{"compound": "TiNb2WC2", "space_group": "Pm", "system": "oxygen replacing carbon (O_C) (next to 5 Nb and 1 Ti), 1 in 8", "method": "DFT (PBEsol)", "substitution energy E_sub [eV]": -2.77}
{"compound": "CoSb2-type IrN2", "system": "chromium replacing iridium (Cr_Ir), 1 in 16", "method": "DFT (PBEsol)", "substitution energy E_sub [eV]": -1.00}
{"compound": "CaMg8", "space_group": "I4/mmm", "system": "lithium replacing magnesium (Li_Mg) (next to 1 Ca and 11 Mg), 1 in 24", "method": "PET-OMAD-S (machine-learned potential)", "substitution energy E_sub [eV]": -0.04}
{"compound": "GeBi4Se7", "space_group": "P-3m1", "system": "tellurium replacing selenium (Te_Se) (site 1 of 4), 1 in 21", "method": "r²SCAN+rVV10", "substitution energy E_sub [eV]": 0.60}
{"compound": "CuAu-type CuInS2", "system": "platinum replacing copper (Pt_Cu), 1 in 8", "method": "HSE06 hybrid DFT", "remark": "doubtful: it includes the strain energy of another functional's geometry", "substitution energy E_sub [eV]": 2.27}
{"compound": "TiS3", "space_group": "P2_1/m", "system": "iridium replacing sulfur (Ir_S) (site 2 of 3), 1 in 24", "method": "rVV10", "substitution energy E_sub [eV]": 2.72}
{"compound": "Pd4AgO8", "space_group": "C2/m", "system": "sulfur replacing oxygen (S_O) (site 2 of 3), 1 in 16", "method": "DFT (PBEsol)", "substitution energy E_sub [eV]": 0.34}
{"compound": "TaIr2", "space_group": "Pnma", "system": "niobium replacing tantalum (Nb_Ta), 1 in 8", "method": "HSE06 hybrid DFT", "substitution energy E_sub [eV]": 0.28}